{"compound": "monoclinic ScGa3O6", "space_group": "Cm", "method": "DFT (PBE)", "computed minimum direct band gap [eV]": 2.820}
{"compound": "orthorhombic Pb2ZrSnO6", "space_group": "Pmm2", "method": "TPSS", "computed minimum direct band gap [eV]": 2.806}